DFT results

Crystal, Symmetry, System, Theory, Result, expt.
epsilon-NbN, P63/mmc, (10-10) surface, DFT (r2SCAN), surface energy γ 1.4 J m-2, -
rhombohedral ScCsS2, R-3m, -, r2SCAN+rVV10, rigidity modulus 33 GPa; E 82 GPa, -
BN4S4F3, P21/c, -, r2SCAN+rVV10, formation energy from the elements -0.7 eV per atom, -
orthorhombic AuK3Te, Cmcm, -, DFT (r2SCAN), mass density 3.67 g/cm^3; energy relative to competing phases 47 meV/atom; energy of cohesion 2.47 eV per atom, -
c-Zr3N4, -, -, hybrid DFT (HSE06), computed direct gap Eg^dir 1.56 eV; computed fundamental gap including spin–orbit effects 1.53 eV, "band gap 1.6 eV (cubic Th3P4 type, direct; spectroscopy combined with theory, soft X-ray spectroscopy)"
tetragonal In3AgBa, I4mm, -, DFT (r2SCAN), net spin moment 0.0 μ_B/atom, -
triclinic Mn8CuY7Te8O48, P1, -, r2SCAN+U, mass density 5.48 g/cm^3; energy relative to competing phases 11 meV/atom, -
monoclinic In8Ag8NTe15, C2, -, DFT (r2SCAN), formation energy from the elements -0.3 eV per atom, -